adsorbate-free cubic-phase TaN(100) with structural distortion, C atom (bonded to O and Co, and to Ta of the surface; one of 4 alike) of intact adsorbed dicobalt hexacarbonyl tert-butylacetylene, coverage 0.65 per nm²
functional: PBEsol ΔSCF on r2SCAN+rVV10 geometries
remark: not checked against measurements; the thin slab distorts; the surface is metastable, as it has a lower form; a lower magnetic state wasn't used; partly dissociated, with a bond stretched by over 18%; the slab is probably too thin, so it may be 0.4 eV off
core-level C 1s binding-energy shift (relative to C bonded to O and Co in gaseous CCTBA, a mean over 6 such atoms, after adding the adsorbate-free surface's work function): -4.65 eV

a-Al2O3-coated a-In3GaZn2O8, O atom (bonded to 1 H at 0.98 Å, 1 Ga at 1.97 Å, 1 Zn at 2.02 Å and 1 In at 2.42 Å; bonded to the added H; 1.6 Å into the amorphous In3GaZn2O8 from the interface) at an In vacancy with added H (charge +1; spin moment 1 μB; 1.6 Å into the amorphous In3GaZn2O8 from the interface) in a stack
functional: PBEsol ΔSCF on HSE06 geometries
remark: atoms' shifts narrowly missed their lab check; one small model of the interface; the passivant doesn't stay bonded at the defect
initial-state part of ΔEB(O 1s) w.r.t. the mean EB of interior sites in amorphous In3GaZn2O8 with the defect absent: 0.79 eV
final-state relaxation component of the oxygen 1s photoemission shift from the average line inside the amorphous In3GaZn2O8 before the defect is introduced: 0.87 eV

Ni (Fm-3m, No. 225), I interstitial, ferromagnetic, another low site, I takes a site of Ni and pushes that atom out, I next to 12 Ni, host Ni displaced off the lattice sites, 0.36 Å from the nearest ideal Ni site
functional: PBEsol on rescaled RPBE geometries
remark: not checked against measurements; the lowest interstitial has a host atom off its site, which may take a high barrier to reach; the small cell strains the interstitial, raising its energy
site energy relative to the RPBE minimum, which has I neighbouring 12 Ni and displaced host Ni, without zero-point correction: 0.16 eV

monoclinic HfO2 (P21/c), Ba on Hf's site next to interstitial H, in its lowest form at each charge
functional: DD-r2SCAN
remark: not checked against measurements
relaxation volume for q = -3, EF at the VBM: 24.7 Å3
V_rel (q = -3, EF = CBM): 21.0 Å3
sensitivity of the defect formation energy to biaxial tensile strain in the (001) plane, charge state -3, electron chemical potential at the VBM: -373 meV/%
dE_f/dε (uniaxial stress ∥ [100], tensile ε > 0, q = -3, EF = E_VBM): -222 meV/%

zincite (ZnO), complex of Zn-site In and a vacancy on the O sublattice, net spin 1 μB at charge +2 and 0 μB at charge +1
functional: r²SCAN
remark: one charge is never the lowest (negative U); the pair isn't bound at some charges; one charge would lose its carrier to a band; such values missed their lab check
energy of the effective phonon mode at charge +2, 1D configuration coordinate for the +2/+1 transition: 13 meV
energy released on relaxing charge state +1 from the equilibrium geometry of charge state +2 to its own: 0.77 eV
S (q = +1, from the q = +2 geometry): 35
energy of the effective phonon mode at charge +1, 1D configuration coordinate for the +2/+1 transition: 17 meV
luminescence band width at 0 K for capture of an electron by the defect with charge +2: 0.35 eV

α-cristobalite SiO2(101) with 4.9 Q³ silanols/nm², C atom (in a molecule with no bond to the surface; bonded to H, 2 C and Ru; C-C 1.44 to 1.52 Å, C-Ru 2.16 Å; one of 4 alike) of intact adsorbed (benzene)(1,3-cyclohexadiene)ruthenium, coverage 0.61 per nm²
functional: PBEsol ΔSCF on r2SCAN+rVV10 geometries
remark: not checked against measurements
core-level C 1s binding-energy shift (relative to C bonded to H, 2 C and Ru in gaseous Ru(C6H6)(chd), a mean over 4 such atoms): -0.05 eV

hydrogen-free silicon oxycarbide glass with 9 atomic percent carbon (simulated as Si42C10O64), reaction Si-C + H2S → Si-SH + H-C of one molecule with one Si-C bond, at one 1.89 Å bond picked as typical, with the attacked Si bonded to 2 O and 2 C, and the leaving C to 4 Si at angles of 82°, 112° and 120° to the bond
functional: PBE0-D3(BJ) on r2SCAN+rVV10 geometries
remark: the glass is a bond-switching model
theoretical supercell bandgap at the Γ point prior to insertion of the molecule: 6.84 eV
theoretical Eg(Γ) of the cell in the reactant complex: 5.82 eV
theoretical zone-centre energy gap of the cell at the reaction's saddle point: 5.34 eV
theoretical cell bandgap at the Γ point after the reaction: 5.76 eV

reaction Cu(iPr-amd)* → Cu* + iPr-amd* on Al-terminated θ-CuAl2(001) precovered with 2.7 CH3CH(CH2)CH3 per nm², 1.83 nm² cell, iPr-amd: N,N'-diisopropylacetamidinate
functional: harmonic transition-state theory on rev-vdW-DF2
remark: this method missed its lab check on clean surfaces' barriers; the surface itself rearranges; counts from the reactant's rearranged layer; the search may have missed a lower arrangement of the layer; may be too fast, as any rise to the separated fragments isn't counted
log10 of the probability of reaction per impinging gas molecule at 300 °C, provided the layer does not block it: 0.0